Calculated properties

Calculations on rhombohedral VCoSi4 (R-3m) with RPBE (remark: doubtful: it includes the strain energy of another functional's geometry) yield a formation energy of -0.20 eV/atom.
With PET-OMat-S (machine-learned potential), we obtain for KCu2BN2 (I4/mmm) a formation energy of 0.03 eV/atom.
Calculations on monoclinic CdZn3STe3 (Pm) with PET-OMat-S (machine-learned potential) yield a formation energy of -0.51 eV/atom.
With PET-OMat-S (machine-learned potential), we obtain for Ti2NbTaSi8 (Pmm2) a formation energy of -0.46 eV/atom.
With PBE, we obtain for trigonal Ge3C (P3m1) a formation energy of 0.54 eV/atom.
With PBE+D3(BJ), we obtain for rhombohedral Zn2SbBr (R3m) a formation energy of -0.21 eV/atom.
With PBE, we obtain for an atomically thin sheet of SnTeSe a formation energy of -0.20 eV/atom.
Calculations on orthorhombic Ga4NAs2Sb (Pmm2) with PET-OMAD-S (machine-learned potential) yield a formation energy of -0.09 eV/atom.
Calculations on orthorhombic B2AsSb (Pmm2) with r2SCAN yield a formation energy of 0.17 eV/atom.
Calculations on orthorhombic ordered W0.25Mo0.75Te2 (Pmm2) with PBE+rVV10L (remark: doubtful: it includes the strain energy of another functional's geometry) yield a formation energy of -0.20 eV/atom.
With PBE, we obtain for rhombohedral YLuAsBi (R3m) a formation energy of -1.14 eV/atom.
Calculations on monoclinic PbSi5C3Ge3 (Pm) with LDA (remark: doubtful: it includes the strain energy of another functional's geometry) yield a formation energy of 0.23 eV/atom.
With PBE, we obtain for tetragonal Pb2MnFeO6 (P4/mmm) (remark: doubtful: it includes the strain energy of another functional's geometry) a formation energy of -1.39 eV/atom.
With LDA, we obtain for Al3BN4 (P3m1) a formation energy of -1.44 eV/atom.
With WC, we obtain for tetragonal ScTlTe2 (I4/mcm) (remark: doubtful: it includes the strain energy of another functional's geometry) a formation energy of -0.76 eV/atom.
With PBEsol, we obtain for hexagonal MgCuO2 (P-6m2) a formation energy of -1.65 eV/atom.